Calculated properties

When a vacancy–hafnium defect pair (V_{Ga}–Hf_{In}) in monoclinic ZnGaInO4 (space group P2/m) (cation-ordered model, 6-fold O-coordinated In site, mean neighbour distance 2.19 Å, spin moment 1 μB at charge -1 and 0 μB at charge -2) is calculated with DD-r2SCAN, the configuration-coordinate difference ΔQ between the q = -1 and q = -2 equilibrium geometries is 3.88 amu^½ Å and the largest atomic displacement between the -1 and -2 charge states is 0.20 Å.
We ran r2SCAN meta-GGA on a sulfur–magnesium defect pair (S_{C}–Mg_{Si}) in 4H-SiC (space group P63mc) (4H stacking, defect charge 0, Si site with 4×C at 1.88 to 1.89 Å plus C site with 4×Si at 1.89 Å) and found that its mean Bader charge per atom for 3 C atoms lying 2.4 Å from the defect center is -2.75 e, its mean Bader charge per atom for 3 Si atoms lying 2.8 Å from the defect center is 2.71 e, its mean Bader charge per atom for 4 C atoms lying 3.3 Å from the defect center is -2.73 e, its mean Bader charge per atom for 3 Si atoms lying 3.7 Å from the defect center is 2.73 e, its atoms-in-molecules (AIM) charge of one carbon atom 3.8 Å from the defect's center is -2.73 e and its atoms-in-molecules (AIM) charge of one carbon atom 4.2 Å from the defect's center is -2.73 e.
We ran PBEsol on HSE06 geometries on a lithium–copper defect pair (Li_{Zn}–Cu_{Zn}) in B4 ZnO (charge 0, spin 1, about Cs symmetry, nucleus: O with 1 Cu at 1.90 Å and 3 Zn at 2.02 to 2.04 Å, 1.9 Å from the atom with the most spin, mean of 2 alike) and found that its ¹⁷O isotropic hyperfine coupling constant is -15.7 MHz, its ¹⁷O anisotropic HFCC A_aniso (A∥ = A_iso + 2A_aniso) is -13.0 MHz, its nuclear quadrupole coupling constant of ¹⁷O is -2.95 MHz and its atomic spin population (Voronoi partitioning) is 0.193 electrons.
We ran DD-PBE0 on HSE06 geometries on Fe on Y's site in cubic Y2O3 (space group Ia-3) (charge +1, spin 2, on the Y site with 6 O at a mean 2.28 Å, about Ci symmetry, nucleus: Y with 6 O at 2.25 to 2.43 Å, 3.48 Å from the atom with the most spin, mean of 2 alike) (remark: hardly checked against measurements for such a metal; the isotropic part lacks core polarization) and found that its ⁸⁹Y Fermi contact coupling a_iso is -0.93 MHz and its ⁸⁹Y dipolar hyperfine coupling constant T (A∥ = A_iso + 2T) is -0.15 MHz.
We ran HISS on a titanium–magnesium defect pair (Ti_{Hf}–Mg_{Hf}) in monoclinic HfO2 (space group P21/c) (overall spin moment 0 μB when the defect charge is 0, 1 μB when it is -1, metastable arrangement when it is -1) (remark: one charge is never the lowest (negative U); the host also self-traps holes; such values missed their lab check) and found that its PL FWHM (0 K, hole capture, initial charge -1) is 0.61 eV.
We ran HSE06 on r2SCAN geometries on an O atom (bonded to 3 Ga; 2.46 Å from the defect) at an O vacancy holding two H (charge 0; as two H on metals; the missing O was bonded to 3 Ga; nearest metals Ga at 1.7 Å, Ga at 1.9 Å, Ga at 2.3 Å, Ga at 3.3 Å and Ga at 3.4 Å) in amorphous oxide of Ga and Zn in the atomic ratio 5:1 (remark: such values missed their lab check; a learned potential made the glass) and found that its electric quadrupole coupling constant C_Q of the O-17 nucleus is 3.67 MHz.
We ran rev-vdW-DF2 on the reaction Ti(CH3)Cl3* + H* → TiCl3* + CH4* on Si/Ti-terminated C54-TiSi2(131) (axes a < b < c) and found that its length of the breaking Ti-C bond in the transition state is 2.23 Å, its r(C···H) of the newly forming bond in the transition structure is 1.73 Å, its ν_imag of the transition state (magnitude, slab frozen) is 818 1/cm, its transition-state net Bader charge of the adsorbate is -0.84 e and its zero-point vibrational energy correction to the forward reaction barrier is -0.01 eV.
We ran PBEsol on r2SCAN+rVV10 geometries on a free-standing (111) film of 6 cation layers cut from polar orthorhombic (Pca21) ZrO2 (polar axis c, 1×2 cell, with 2 × (OH⁻ added on the positive face and H⁺ added on the negative face), doped with 2 La for Zr and 1 O vacancy per 92 Å² cell, dopants in the middle layers) (remark: not checked against measurements) and found that its La solution energy with hexagonal La2O3 as reactant and monoclinic ZrO2 as product is 0.452 eV per La.
We ran HSE06 hybrid DFT on Pd on C's site in C (space group Fd-3m) (charge 0, spin 1, about C3v symmetry, nucleus: C with 4 C at 1.52 to 1.55 Å, 3.87 Å from the atom with the most spin, mean of 3 alike) and found that its principal ¹³C hyperfine coupling constant of smallest magnitude is 8.97 MHz, its ¹³C hyperfine tensor eigenvalue with the second-largest absolute value is 9.12 MHz, its A(¹³C) principal value (largest in magnitude) is 12.7 MHz and its core polarisation term of the ¹³C isotropic HFCC is -0.98 MHz.
When a vacancy–carbon defect pair (V_{N}–C_{N}) in beta-Si3N4 (space group P63/m) (on N bonded to 3 Si at 1.74 Å on average and N bonded to 3 Si at 1.74 Å on average, magnetization 1 μB per cell at charge -1 and 0 μB per cell at charge -2, not the lowest-energy form at charge -1) is calculated with DD-r2SCAN (remark: the pair isn't bound at some charges), the double acceptor level (-/2-) above Ev is 4.24 eV and the double acceptor level (-/2-) below Ec is 2.71 eV.
We ran r2SCAN on r2SCAN+rVV10 geometries on reacted SiH2 (turned into ClH2Si (with Cl from the slab, on Si)) on Cl-terminated Si(100)-(2×1) (one Cl per dimer atom) (adsorbed at a surface density of 0.85 × 10¹⁴ per cm²) (remark: other products may be lower) and found that its ΔE_vac (adsorbate-covered minus adsorbate-free surface) is -0.03 eV.
When a tantalum–lanthanum defect pair (Ta_{Hf}–La_{Hf}) in ZrHfO4 (space group Pc) (polar orthorhombic phase, Hf and Zr in alternate (001) planes, charge -2, atom: Ta with 7 O at 1.99 to 2.46 Å, part of the defect) is calculated with PBEsol ΔSCF on r2SCAN geometries (remark: such values missed their lab check, which had only other elements; the ground state's spin is unsure; the frozen core may make Ta's shifts 10 to 20% too large; less sure, as charge may have moved towards the hole), the Ta 4f XPS chemical shift vs. Ta on the Hf site (q = +1) is -2.00 eV.
When O3 adsorbed on Rh(211) with a precoverage of 2.8 CH2CHCH2 nm⁻² (cell cross-section 1.07 nm^2) is calculated with r2SCAN+rVV10//rev-vdW-DF2 (remark: the same calculation in rev-vdW-DF2 missed its lab check on clean surfaces; an adsorbed state may be short-lived; it may split as it lands; the slab's lower magnetic state isn't used), the surface binding energy of the adsorbate, Eb (negative if bound) is -3.12 eV and the coverage-induced change in adsorption energy from the clean surface (positive if weaker) is 0.25 eV.
We ran HSE06 on r2SCAN geometries on a Zn atom (bonded to 4 O; 2.95 Å from the defect) at an O vacancy (charge +2; the missing O was bonded to 2 In and 2 Zn; nearest metals Zn at 2.3 Å, In at 2.3 Å, In at 2.4 Å, Zn at 2.9 Å and Zn at 3.2 Å) in amorphous In-Ga-Zn-O (In:Ga:Zn = 1:1:2) (remark: such values missed their lab check; a learned potential made the glass; includes a lasting rearrangement of the glass) and found that its ⁶⁷Zn quadrupole coupling constant (C_Q) is -32.7 MHz.
When a single Al atom adsorbed at a close-packed step of V(110) is calculated with transition-state theory on RPBE with PBEsol's prefactor (remark: the same calculation in r2SCAN+rVV10 missed its lab check on barriers), the interlayer mass-transport rate per path, hopping mechanism, downward, at 25 °C is 0.00013 s⁻¹, the interlayer mass-transport rate per path, hopping mechanism, downward, at 100 °C is 0.30 s⁻¹, the interlayer mass-transport rate per path, hopping mechanism, downward, at 250 °C is 2000 s⁻¹ and the interlayer mass-transport rate per path, hopping mechanism, downward, at 400 °C is 260000 s⁻¹.
We ran r2SCAN on HSE06 geometries on a nitrogen–aluminum defect pair (N_{O}–Al_{Zr}) in monoclinic ZrO2 (charge state -1, total spin 1/2, O site with CN = 3 (avg. O–Zr 2.09 Å), point group ≈ C1) (remark: this charge is never the stable one) and found that its total aluminum spin population is -0.01 electrons, its total nitrogen spin population is 0.87 electrons, its total oxygen spin population is 0.14 electrons and its total zirconium spin population is -0.01 electrons.
We ran r2SCAN meta-GGA on substitutional cobalt on the titanium site (Co_{Ti}) in rhombohedral TiZrPb2O6 (space group R3m) and found that its Co–O nearest-neighbour bond length for charge +4 is 1.79 Å, its off-centre displacement of the Co atom at charge +4 is 0.15 Å, its Co–O nearest-neighbour bond length for charge +1 is 1.72 Å, its off-centre displacement of the Co atom at charge +1 is 0.13 Å, its Co–O nearest-neighbour bond length for charge 0 is 1.88 Å and its off-centre displacement of the Co atom at charge 0 is 0.13 Å.
When interstitial-type C defect near the boundary of non-crystalline HfO2 on non-crystalline In3GaZn2O8 (0.9 Å into the amorphous In3GaZn2O8 from interface 2, bonded to 3 O at charge +4, bonded to 1 In + 2 O at charge +2) is calculated with TASK (remark: one site in one model; shallow levels aren't counted; includes a wider rearrangement of the stack; its depth differs with its charge), the equilibrium charge state over the entire bandgap of amorphous In3GaZn2O8 is 4 e.
We ran HISS on C_Si near the interface of 4H-SiC(11-20) capped with nitrided SiO2 (on the 4H-SiC side, 3.7 Å from interface 1, site with 4 C nearest neighbors) (remark: one site in one model; the same calculation in HSE06 missed its lab check) and found that its thermodynamic transition level ε(+1/0) relative to the 4H-SiC valence band maximum is 0.47 eV and its thermodynamic transition level ε(0/-1) relative to the 4H-SiC valence band maximum is 3.45 eV.
When gold at the coincidence-lattice interface of ruthenium (0001) with the titanium-terminated (111) face of TiN (substituting at the Ru site of greatest compression, areal density one solute per 1.01 nm², 16:13 cell matching, rotation angle 13.9°, TiN in-plane strains of 0.3% and 0.3%) is calculated with r2SCAN meta-GGA (remark: not checked against measurements; an idealized interface, with no sites tried inside the TiN), the segregation energy ΔE_seg from a bulk Ru substitutional site (negative if bound) is -0.09 eV.
We ran DD-PBE0 on HSE06 geometries on substitutional iridium on the aluminum site (Ir_{Al}) in α-Al2O3 (space group R-3c) (charge +1, spin 1/2, about C3 symmetry, nucleus: Al with 6 O at 1.83 to 2.01 Å, 2.85 Å from the atom with the most spin, mean of 3 alike) and found that its ²⁷Al nuclear quadrupole coupling constant (NQCC) is -2.71 MHz and its atomic spin population (Voronoi partitioning) is 0.001 electrons.
We ran TASK on W_Zn defect near the interface between amorphous Al2O3 and the amorphous InGaZn4O7 beneath it (0.0 Å deep in a-Al2O3, measured from interface 1) (remark: one site in one model; shallow levels aren't counted) and found that its most stable defect charge state with the Fermi energy at the amorphous InGaZn4O7 valence-band edge is 4 e and its stable charge state with the Fermi level at the conduction band minimum of a-InGaZn4O7 is 2 e.
We ran rev-vdW-DF2 on AlClF2 adsorbed on Al-terminated D023-ZrAl3(110) (remark: this method missed its lab check) and found that its surface binding energy of the adsorbate, Eb (negative if bound) is -2.33 eV and its formation energy relative to Al(s), HCl(g), HF(g) and H2(g) is -5.81 eV.
When the band of the antisymmetric deformation of CH3 bonded to N (the higher in wavenumber of 2 such; 2 modes per cell) at the reacting site after the step SiMe3(NMe2) → SiMe3* + NMe2* on adsorbate-free Cu(111) (supercell cross-section 0.9 nm²) is calculated with DFT (PBEsol) (remark: not checked against measurements; the product may have lower forms), the infrared intensity per cell for polarization perpendicular to the surface is 3.2 km/mol.